Formula & Space group & Functional & Result \\
\hline
In5P2As3 & C2 & r2SCAN & volume 27.3 Å³/atom \\
NbSiC2 & P3m1 & PBEsol & density 4.969 g/cm³; mean distance to the nearest neighbour 1.958 Å; lattice constant a 3.189 Å; lattice constant c 16.51 Å; mean distance from the Nb site to its 4 nearest neighbours 2.068 Å \\